First-principles data

At the RPBE//r²SCAN+rVV10 level, the reaction O-H* + O-Al(acac)2* → (O)2Al(acac)* + Hacac (later ligand exchange; following O-H* + Al(acac)3 → O-Al(acac)2* + Hacac; the grafted Al is bonded to one O of the surface) on a-SiO2 (4.1 OH/nm²) (1.45 nm² supercell) (remark: not checked against measurements; may be largely strain; one patch of a glass that a learned potential made) shows an energy of the separated products relative to the initial state of 0.64 eV, an energy change to the adsorbed products, before desorption of 0.80 eV and an energy cost of releasing the product molecule from the surface into the gas phase of -0.16 eV.
At the rev-vdW-DF2 level, SiCl2CH2CHCH2* → CH2CHCH2* + SiCl2* on the Ni/Si-terminated NiSi(010) surface (b < a < c) (remark: not checked against measurements) shows an energy change of the surface reaction, each species adsorbed on its own of 0.14 eV.
According to RPBE//rev-vdW-DF2, CHCHCH_ads → CHCHC_ads + H_ads on silicon-terminated Mo5Si3(110) (remark: not checked against measurements) has an energy change of the surface reaction, each species adsorbed on its own of 0.24 eV.
According to RPBE//rev-vdW-DF2, SiI(ads) → I(ads) + Si(ads) on CoSi2(110) (Co/Si termination) (remark: not checked against measurements) has an energy change of the surface reaction, each species adsorbed on its own of 0.31 eV.
At the RPBE//rev-vdW-DF2 level, the bond scission of adsorbed CH3CH2CH2CH3 that gives CH3CH2CH2CH2* and H* on iridium (100) (remark: not checked against measurements) shows an energy change of the surface reaction, each species adsorbed on its own of -0.07 eV.
At the rev-vdW-DF2 level, the MoSi2(112) surface reaction MoOCl4* → MoCl4* + O* (tetragonal structure, Si-terminated slab, 16.9 at./nm² of preadsorbed Si) (surface cell area 1.24 nm²) (remark: this method puts whole depositions too far uphill; the surface itself rearranges; the layer rearranges into a lower form than its reference; the layer has a lower arrangement that the search missed) shows an energy change of the surface reaction, each species adsorbed on its own of -1.38 eV.
At the RPBE//rev-vdW-DF2 level, the reaction SiH3CH3* → CH3* + SiH3* on Co/Si-terminated CoSi(100) precovered with 3.4 CO per nm² (1.17 nm² cell) (remark: not checked against measurements) shows an energy change of the surface reaction, each species adsorbed on its own of 0.05 eV.
According to RPBE//rev-vdW-DF2, the elementary step N2O* → N2* + O* on Rh(111) precovered with 1.9 cyclopentadienyl groups per nm² (surface cell area 1.57 nm²) (remark: not checked against measurements) has an energy change of the surface reaction, each species adsorbed on its own of -2.35 eV.
At the RPBE//rev-vdW-DF2 level, the surface reaction Co(CH2CHCH2)(CO)3* + O* ⟶ Co(CH2CHCH)(CO)3* + OH* on the Co(0001) slab (remark: this method puts whole depositions too far uphill; a ligand is bound by another atom than usual) shows an energy change of the surface reaction, each species adsorbed on its own of 0.06 eV.
According to r²SCAN+rVV10, the reaction BH2* → BH* + H* (decomposition of an adsorbed fragment; the group's H moves to a surface Ge atom that is three or more bonds from its site, and its B atom bonds to a surface Ge atom that is two bonds from its site) at the two atoms of one dimer (Ge-BH2 and Ge-H) on otherwise clean Ge(001)-2×1, strained by −1.5% in its plane (2.48 nm² cell) (remark: not checked against measurements; the surface rearranged as it relaxed) has a reaction energy into the product at the optimal site identified of -0.05 eV.
At the rev-vdW-DF2 on r²SCAN+rVV10 geometries level, the reaction Mg-O + NH3 → Mg-NH2 + H-O of one molecule with one Mg-O bond in a-CaMgSi2O6 (on average for 3 bonds taken as representative) (remark: the same calculation in r2SCAN+rVV10 missed its lab check on reaction energies; a learned potential made the glass; the search is unsure in glasses with a metal; many such bonds gave no path; at some sites the attacked bond doesn't fully break; at some sites the product is barely a minimum) shows an energy change on reaction, starting from the free gas and the gas-free glass (negative when favoured) of 1.77 eV.
At the optB88-vdW//rev-vdW-DF2 level, the reaction AlH2(N(CH3)3)* → AlH(N(CH3)3)* + H* on Al/Cu-terminated θ-CuAl2(101) (remark: this method puts whole depositions too far uphill) shows an energy change of the surface reaction, each species adsorbed on its own of -0.15 eV.
At the rev-vdW-DF2//r²SCAN+rVV10 level, the etch step (*Si)2SiCl2 + F(g) → (*Si)SiCl2F + *Si• (F• breaking the Si-Si back bond; once the site has reacted with 1 Cl2) on Si(100)-(2×1), with one Cl on each dimer atom (1.18 nm² cell) (remark: not checked against measurements; includes the strain of a crowded layer; the path was followed in a higher electronic state) shows an energy of reaction, separated reactants to product of -4.87 eV.
At the RPBE//rev-vdW-DF2 level, the reaction TiO(CH3CH(CH3)O)2* → Ti(CH3CH(CH3)O)2* + O* on N/Ti-terminated TiN(100) (remark: this method puts whole depositions too far uphill) shows an energy change of the surface reaction, each species adsorbed on its own of 1.66 eV.
At the r²SCAN+rVV10//rev-vdW-DF2 level, N2H4* → NH2NH* + H* on Ru(0001) precovered with 5.9 CH3/nm² (surface cell area 1.02 nm²) (remark: not checked against measurements) shows an energy change of the surface reaction, each species adsorbed on its own of -0.55 eV.
According to rev-vdW-DF2 on r²SCAN+rVV10 geometries, the reaction Si-N + H2 → Si-H + H-N of one molecule with one Si-N bond in a-Si4O5N2 (one representative 1.73 Å bond, attacked Si coordinated by 2 O and 2 N, leaving N by 3 Si at 131° and 131° to that bond) (remark: the same calculation in r2SCAN+rVV10 missed its lab check on reaction energies; a learned potential made the glass; the attacked bond doesn't fully break) has an energy change on reaction, starting from the free gas and the gas-free glass (negative when favoured) of 1.52 eV.
At the RPBE//rev-vdW-DF2 level, the surface reaction Mo(NH)I3(ads) → Mo(HI)NI2(ads) on Mo/N-terminated β-Mo2N(001) (remark: this method puts whole depositions too far uphill; the program warned about an electronic state) shows an energy change of the surface reaction, each species adsorbed on its own of 2.11 eV.
According to rev-vdW-DF2, Mo(C6H6)2* dissociation into Mo(C6H6)* and C6H6* on Mo(111) (remark: this method puts whole depositions too far uphill) has an energy change of the surface reaction, each species adsorbed on its own of -4.20 eV.
According to RPBE//rev-vdW-DF2, the reaction Hf(NH2)CpCl3* → HfCp(NH)Cl3* + H* on Hf/N-terminated HfN(100) (remark: this method puts whole depositions too far uphill) has an energy change of the surface reaction, each species adsorbed on its own of -0.85 eV.
According to rev-vdW-DF2, the reaction Ni(CH2CHCH)(Cp)* → Ni(Cp)* + CH2CHCH* on Al-terminated Ni2Al3(10-11) (remark: this method puts whole depositions too far uphill) has an energy change of the surface reaction, each species adsorbed on its own of -1.03 eV.
According to optB88-vdW//rev-vdW-DF2, CoCl2* dissociation to CoCl* and Cl* on the Al/Co-terminated CoAl(110) surface with 17.6 preadsorbed Co atoms per nm² (surface cell area 0.91 nm²) (remark: this method puts whole depositions too far uphill; it may split as it lands; an adsorbed state may be short-lived) has an energy change of the surface reaction, each species adsorbed on its own of -0.21 eV.
According to rev-vdW-DF2//r²SCAN+rVV10, the etch step *TaO + *Cl → TaOCl(g) (the Ta is an adatom, and takes Cl from the terrace) on Ta(110) with its terrace covered by 0.8 Cl per nm² (1.23 nm² surface cell) (remark: not checked against measurements) has a reaction energy with the products still adsorbed of 0.01 eV.
According to optB88-vdW//rev-vdW-DF2, the reaction Zr(C2H5)Cl3(a) + H(a) → ZrCl3(a) + C2H6(a) on Al-terminated (110) D0₂₃-ZrAl3 (remark: this method puts whole depositions too far uphill) has an energy change of the surface reaction, each species adsorbed on its own of 0.26 eV.
At the r²SCAN+rVV10 level, the reaction Cl* + AlMe2* → AlMe2Cl (ligand's removal by a reducing agent's fragment; following AlMe2Cl → AlMe2* + Cl*; the grafted Al is bonded to four W of the surface) on uncovered W(110) surface (1.13 nm² surface cell) (remark: not checked against measurements; the starting surface has a lower form) shows a reaction energy including product desorption of 2.79 eV, a ΔE_r to the adsorbed product state, prior to desorption of 0.45 eV and an E_des (product) of 2.34 eV.